{"compound": "Al2PAs", "space_group": "R3m", "method": "revTPSS", "remark": "doubtful: it includes the strain energy of another functional's geometry", "enthalpy of formation [eV per atom]": -0.51}
{"compound": "HfCl4", "space_group": "P2/c, monoclinic", "method": "r²SCAN+D3(BJ)", "enthalpy of formation [eV per atom]": -2.16, "observed": "formation enthalpy -237 kcal/mol (298 K)"}